Computed values

PBEsol on rescaled r2SCAN geometries run on molybdenum in Im-3m, interstitial boron paired with off-centre substitutional fluorine on the molybdenum site, 108-site supercell, B–F distance 3.09 Å, 2 shared host neighbors, B coordinated by 6 Mo and F by 5 Mo (remark: not checked against measurements; may include binding to the vacancy beside F; the interaction reaches far, so further shells and periodic images may matter) finished: binding energy of the complex (positive if association is favoured) = 0.168 eV
PBEsol on rescaled r2SCAN geometries run on ruthenium in P6₃/mmc, Mn_Ru + H_i defect complex, 3.55 Å pair in a 96-site cell, 2 host atoms common to both first shells, H–Ru coordination number 6 (remark: not checked against measurements; the functionals find different magnetic states) finished: binding energy of the complex (positive if association is favoured) = 0.007 eV